DFT results

With HSE06 hybrid DFT, we obtain for Ag2CuAl6 (space group P-3m1) a formation energy per atom of -0.04 eV atom⁻¹.
With SevenNet-0 (machine-learned potential), we obtain for trigonal N2TaTi (space group P31m) a lowest optical-branch frequency at the BZ center (negative for an imaginary mode) of 87.25 cm^-1.
With r2SCAN meta-GGA, we obtain for orthorhombic SeSiZr3 (space group Cmcm) a density of states within about 0.2 eV of the Fermi energy of 0.454 states/eV per atom.
Calculations on triclinic Al2Na2SSe3 (space group P1) with PET-OMat-S (machine-learned potential) yield an arithmetic mean of the Voigt and Reuss shear moduli of 10.09 GPa, a polycrystalline Young's modulus (Hill) of 24.60 GPa, a largest normal-mode wavenumber at the simulation cell's Brillouin-zone center of 452.7 cm^-1, an enthalpy of mixing ΔH_mix from the C2/c end members NaAlSe2 and NaAlS2 of 1.863 meV/atom, a VRH Poisson's ratio of 0.219 and a polycrystalline longitudinal sound velocity of 3.079 km/s.
With r2SCAN meta-GGA, we obtain for tetragonal Cl2Cs2F4Pt (space group I4/mmm) (uniaxial strain ε = -2% along [001]) a strain-induced change in total energy of 0.602 meV/atom and a stress along the uniaxial loading direction (positive for tension) of -0.437 GPa.
With PET-OMAD-S (machine-learned potential), we obtain for Zn2HgAsI3 (space group Pm) (+2.4% biaxial strain in the (010) plane, other dimensions held) a lowest optical-branch frequency at the BZ center (negative for an imaginary mode) of 23.52 cm^-1.
With DFT (PBEsol), we obtain for Ag4Al (space group Immm) (at 15 GPa) a density of states within about 0.2 eV of the Fermi energy of 0.232 states/eV per atom.
Calculations on rhombohedral Cs2Ge2O3 (space group R-3m) with MACE-MPA-0 (machine-learned potential) yield a bulk modulus of 24 GPa.
With HISS+SOC, we obtain for orthorhombic Al2As2InN (space group Imm2) a calculated bandgap energy of 1.21 eV.
With PET-OMAD-S (machine-learned potential), we obtain for hexagonal Ba3Si5 (space group P-62m) a formation energy per atom of -0.42 eV atom⁻¹.
With SCAN+rVV10, we obtain for hexagonal Co3Ga2Sr (space group P6/mmm) (lattice parameters set to SrIr3Ga2 values) a net magnetic moment μ of 0.68 μB/atom.
Calculations on orthorhombic AgCd3Nb3Ta3 (space group Amm2) with r2SCAN meta-GGA yield an atomic volume of 18.7 Å^3/atom.